Computed values

| formula | symmetry | system | method | remark | result |
|---|---|---|---|---|---|
| orthorhombic tantalum niobium molybdenum sulfide TaNbMo2S8 | Imm2 | +1% biaxial strain in the (010) plane | PBE+D3(BJ) | - | volume 18.3 Å³/atom |
| orthorhombic ScKSTe | Pmm2 | - | PET-OMAD-S (machine-learned potential) | - | lowest optical phonon at the zone centre (negative if imaginary) 27.74 cm⁻¹ |
| Mg2Sn3O5 | I-4m2 | at 12 GPa | PET-OMat-S (machine-learned potential) | - | volume 14.4 Å³/atom |
| tetragonal SnGeO2 | P4/nmm | +1.6% biaxial strain in the (001) plane, other dimensions held | r2SCAN+rVV10 | doubtful | hole mass (harmonic mean over directions) 0.801 m_e |
| tetragonal Zn4Sb2S | P4/mmm | - | DFT (LDA) | - | volume 21.5 Å³/atom |
| monoclinic lanthanum yttrium oxide LaY3O6 | Pm | - | DFT-PBE | - | density 5.739 g/cm³; mean distance to the nearest neighbour 2.280 Å; lattice constant a 5.960 Å; lattice constant b 3.709 Å; lattice constant c 6.567 Å; β of the conventional cell 90.83 ° |
| cubic strontium hafnium molybdenum oxide SrHfMoO6 | F-43m | - | PET-MAD-S 1.6 (machine-learned potential) | - | lowest optical phonon at the zone centre (negative if imaginary) -81.46 cm⁻¹ |
| tetragonal Sn2CSi | P-4m2 | - | BLYP | - | formation energy 0.69 eV/atom |
| tetragonal BAlP2 | P-4m2 | +1.5% shear strain between [110] and [001] | DFT-PBEsol | - | mean distance to the nearest neighbour 2.107 Å; shortest distance from Al to its first shell of neighbours 2.310 Å; longest distance from Al to its first shell of neighbours 2.320 Å |
| rhombohedral Ge3SiO8 | R-3 | +1.6% uniaxial strain along [1-100] | DFT-PBEsol | - | mean electron effective mass 0.20 m_e |
| orthorhombic intermetallic GdCoAl4 | Pmma | - | PBE+U | - | net magnetic moment 1.19 μB/atom |
| tetragonal intermetallic RuNiCo3 | I4mm | on the lattice of RuNiAl3 | DFT-PBE | - | mean distance to the nearest neighbour 2.566 Å; mean distance from the Co site to its first shell of neighbours 2.731 Å |